## gaseous tris(tert-butoxo)bismuth (Bi(OtBu)3), C atom (bonded to O and 3 C; one of 3 alike), isolated-molecule calculation
r²SCAN+rVV10 results
bonded C–O distance: 1.44 Å
interatomic distance between bonded C atoms: 1.53 Å

## bare CoSi2(111), ending in a Si-Co-Si trilayer, C atom (in C5MoO5; bonded to O and Mo; one of 5 alike) of reacted Mo(CO)6 (split into C5MoO5 (on Co and Si) and CO (on Co)), coverage 0.91 per nm²
r²SCAN+rVV10 results
remark: other products may be lower
bonded C–O distance: 1.15 Å
bonded C–Mo distance: 2.05 Å
vertical distance above the highest heavy atom of the adsorbate-free surface: 2.6 Å